bulk body-centred tetragonal (P42/mnm) GaN by PBEsol on r²SCAN+rVV10 geometries (remark: not checked against measurements) -> total energy with respect to the bulk wurtzite structure (space group P63mc) 114.1 meV per cation